Computed values

Task: estimate the MACE-MPA-0 (machine-learned potential) result for InGaAlSb3 (Cm).
Answer: formation energy per atom -0.14 eV/atom

Q: What does PET-MAD-S 1.6 (machine-learned potential) give for ordered CGe0.5Si2.5 (Cm)?
A: The formation energy per atom is 0.43 eV/atom.

Q: What does MACE-MPA-0 (machine-learned potential) give for HgPtO2 (R-3m)?
A: The formation energy per atom is -0.19 eV/atom.

Q: What does PBE+rVV10L give for ordered Ge0.9Sn0.1 (Imm2) (remark: doubtful: it includes the strain energy of another functional's geometry)?
A: The formation energy per atom is 0.02 eV/atom.

Q: What does PW91 give for SnPb5Si2 (P3m1)?
A: The formation energy per atom is 0.30 eV/atom.

Q: What does SevenNet-0+D3(BJ) (machine-learned potential) give for Cs2PdF6 (Fm-3m)?
A: The formation energy per atom is -2.12 eV/atom.

Q: What does MACE-MPA-0 (machine-learned potential) give for Mo1 P1 (Fm-3m)?
A: The formation energy per atom is 0.02 eV/atom.

Task: estimate the DFT-r2SCAN result for Mn1 Se3 Sn1 (R3) (remark: doubtful: it includes the strain energy of another functional's geometry).
Answer: formation energy per atom -0.54 eV/atom

Q: What does DFT-PBE give for Mo1 O9 W2 (Cmmm) (remark: doubtful: it includes the strain energy of another functional's geometry)?
A: The formation energy per atom is -2.11 eV/atom.

Q: What does DFT-r2SCAN give for Pt2 Sn1 Ta1 Te8 (P2/m) (remark: doubtful: it relaxed to a cell whose proportions differ from the given one's by over 8%)?
A: The formation energy per atom is -0.28 eV/atom.

Task: estimate the MACE-MPA-0+D3(BJ) (machine-learned potential) result for Cd2 Mg1 O6 Zn3 (Cm).
Answer: formation energy per atom -1.63 eV/atom

Q: What does DFT (LDA) give for Sn4S2SeTe (Pm) (remark: doubtful: it includes the strain energy of another functional's geometry)?
A: The formation energy per atom is -0.41 eV/atom.